DFT results

Calculations on neutral $\mathrm{Vac_{N}}$ in In$_4$NPAs$_2$ in P$\bar{4}$2m (32-atom simulation cell, with respect to the elemental phases) with r2SCAN yield a defect formation energy of 1.20 eV.
Calculations on a neutral Se vacancy (next to 1 Mg and 3 Zn) in Mg2Zn4S3Se3 in Cm (48-atom cell, from the pure elements) with r2SCAN yield a defect formation energy of 3.89 eV.
Calculations on neutral $\mathrm{S_{i}}$ in InY$_4$S$_2$ in P2$_1$/m (28-atom simulation cell, with respect to the elemental phases) with SevenNet-0 (machine-learned potential) yield a defect formation energy of -2.88 eV.
Calculations on a neutral Ag interstitial in BaSi2 in P4332 (48-atom cell, Ba-rich) with r2SCAN yield a defect formation energy of 2.49 eV.
With MACE-MPA-0 (machine-learned potential), we obtain for neutral $\mathrm{C_{i}}$ in ZrLaN$_2$ in R$\bar{3}$m (28-atom simulation cell, with respect to the elemental phases) a defect formation energy of 3.14 eV.
With PBEsol, we obtain for a neutral O vacancy (site 4 of 4) in MgZrTa2O8 in P2 (24-atom cell, from the pure elements) a defect formation energy of 6.03 eV.
Calculations on neutral $\mathrm{La_{Cu}}$ in InCu$_4$La in F$\bar{4}$3m (24-atom simulation cell, with respect to the elemental phases) with PET-MAD-S 1.6 (machine-learned potential) yield a defect formation energy of 1.90 eV.
Calculations on neutral $\mathrm{Ti_{Bi}}$ in BiGaPd$_2$Ti$_2$ in I$\bar{4}$2d (24-atom simulation cell, with respect to the elemental phases) with r2SCAN yield a defect formation energy of 2.02 eV.
Calculations on neutral $\mathrm{Vac_{Ru}}$ (next to 6 Hf and 2 Zr) in ordered Hf$_{0.75}$Zr$_{0.25}$Ru in Pmmm (32-atom simulation cell, with respect to the elemental phases) with OFR2 (remark: doubtful: it includes the strain energy of another functional's geometry) yield a defect formation energy of 2.35 eV.
With PET-OMat-S (machine-learned potential), we obtain for neutral $\mathrm{Vac_{Ni}}$ (next to 8 Al and 6 Ni) in Al$_2$CuNi$_3$ in P4/mmm (24-atom simulation cell, with respect to the elemental phases) a defect formation energy of 1.43 eV.
Calculations on neutral $\mathrm{Vac_{Zr}}$ (4-fold site) in Zr$_3$SiO$_8$ in I$\bar{4}$2m (24-atom simulation cell, with respect to the elemental phases) with LAK (remark: doubtful: it includes the strain energy of another functional's geometry) yield a defect formation energy of 16.56 eV.
Calculations on neutral $\mathrm{Vac_{Co}}$ in CoSi$_4$ in P3$_1$21 (silicon-rich, 30 atoms/cell) with rSCAN (remark: doubtful: it includes the strain energy of another functional's geometry) yield a defect formation energy of 2.91 eV.
Calculations on neutral $\mathrm{Vac_{Ga}}$ (site 1 of 6) in Ga$_3$InTeSe$_3$ in P1 (32-atom simulation cell, with respect to the elemental phases) with PET-MAD-S 1.6 (machine-learned potential) (remark: doubtful: it includes the strain energy of another functional's geometry) yield a defect formation energy of 2.07 eV.
With SOGGA, we obtain for neutral $\mathrm{Vac_{Sb}}$ (site 1 of 8) in ordered In$_{0.25}$Ga$_{0.75}$Sb in R3m (48-atom simulation cell, with respect to the elemental phases) (remark: doubtful: it includes the strain energy of another functional's geometry) a defect formation energy of 2.82 eV.
With LDA, we obtain for neutral $\mathrm{Vac_{Ge}}$ (site 1 of 4) in GeSiC in P1 (48-atom simulation cell, with respect to the elemental phases) (remark: doubtful: it includes the strain energy of another functional's geometry) a defect formation energy of -0.17 eV.
Calculations on neutral $\mathrm{Cu_{Al}}$ in AlInCu$_2$SSe$_3$ in P1 (40-atom simulation cell, with respect to the elemental phases) with optPBE-vdW (remark: doubtful: it includes the strain energy of another functional's geometry) yield a defect formation energy of 2.12 eV.
With rev-vdW-DF2, we obtain for neutral $\mathrm{Vac_{Sc}}$ (next to 2 Se) in Sc$_6$Te$_2$Se in C2/m (27-atom simulation cell, with respect to the elemental phases) (remark: doubtful: it includes the strain energy of another functional's geometry) a defect formation energy of 0.88 eV.
Calculations on neutral $\mathrm{Vac_{Cu}}$ (next to 10 Cu and 2 P) in Cu$_7$P in Fm$\bar{3}$m (phosphorus-rich, 32 atoms/cell) with r2SCAN yield a defect formation energy of 0.62 eV.
Calculations on neutral $\mathrm{B_{i}}$ in Sc$_4$Sb$_3$Te in Cmmm (32-atom simulation cell, with respect to the elemental phases) with TM (remark: doubtful: it includes the strain energy of another functional's geometry) yield a defect formation energy of 2.20 eV.
With LDA, we obtain for neutral $\mathrm{Vac_{Si}}$ (site 3 of 4) in Si$_2$CGe in Pmc2$_1$ (32-atom simulation cell, with respect to the elemental phases) (remark: doubtful: it includes the strain energy of another functional's geometry) a defect formation energy of 1.45 eV.
Calculations on neutral $\mathrm{Vac_{O}}$ (site 2 of 5) in H$_4$MnPO$_5$F in P$\bar{1}$ (24-atom simulation cell, with respect to the elemental phases) with r2SCAN (remark: doubtful: it includes the strain energy of another functional's geometry) yield a defect formation energy of 4.63 eV.
With SevenNet-l3i5 (machine-learned potential), we obtain for neutral $\mathrm{Bi_{i}}$ in Bi$_4$Ba$_3$O$_{12}$ in Im$\bar{3}$ (38-atom simulation cell, with respect to the elemental phases) a defect formation energy of -3.33 eV.
With PET-OMat-S (machine-learned potential), we obtain for neutral $\mathrm{Vac_{Ru}}$ (12-fold site) in Ru$_2$Si in C2/m (silicon-rich, 36 atoms/cell) a defect formation energy of 1.92 eV.
With HSE06+D3(BJ), we obtain for neutral $\mathrm{Vac_{Ga}}$ (site 6 of 8) in Ga$_8$TeSe$_6$S in P3m1 (48-atom simulation cell, with respect to the elemental phases) (remark: doubtful: it includes the strain energy of another functional's geometry) a defect formation energy of 1.79 eV.
With r2SCAN, we obtain for neutral $\mathrm{Vac_{Co}}$ (next to 4 Co, 4 Ir and 4 Ru) in Co$_3$IrRu$_3$Ta in P$\bar{4}$m2 (32-atom simulation cell, with respect to the elemental phases) a defect formation energy of 1.61 eV.
With PET-OMat-S (machine-learned potential), we obtain for a neutral Al-on-Si antisite in RuRhAlSi in F-43m (32-atom cell, from the pure elements) a defect formation energy of -0.99 eV.
Calculations on neutral $\mathrm{Vac_{Au}}$ (site 1 of 2) in ordered Zr$_{1.5}$Ti$_{1.5}$Au in Pmm2 (32-atom simulation cell, with respect to the elemental phases) with r2SCAN+SOC (remark: doubtful: it includes the strain energy of another functional's geometry) yield a defect formation energy of 4.51 eV.
With HSE06, we obtain for neutral $\mathrm{Vac_{Ag}}$ (next to 5 Ag and 4 Ga) in Ga$_2$Ag$_3$Sr in P$\bar{1}$ (24-atom simulation cell, with respect to the elemental phases) (remark: doubtful: it includes the strain energy of another functional's geometry) a defect formation energy of 0.60 eV.
Calculations on a neutral Cr interstitial in MoCrC in P3m1 (27-atom cell, from the pure elements) with HSE06 (remark: doubtful: it includes the strain energy of another functional's geometry) yield a defect formation energy of 5.42 eV.
With r2SCAN+rVV10, we obtain for neutral $\mathrm{Vac_{In}}$ (next to 4 P) in In$_4$NP$_3$ in Amm2 (32-atom simulation cell, with respect to the elemental phases) a defect formation energy of 2.06 eV.
With HSE06, we obtain for a neutral Pb vacancy (site 2 of 3) in Pb5SnTe6 in P2/m (24-atom cell, from the pure elements) (remark: doubtful: it includes the strain energy of another functional's geometry) a defect formation energy of 2.20 eV.
With r2SCAN+rVV10, we obtain for a neutral Si vacancy (next to 8 Mo and 2 Si) in Mo9NiSi6 in C2 (32-atom cell, from the pure elements) a defect formation energy of 2.38 eV.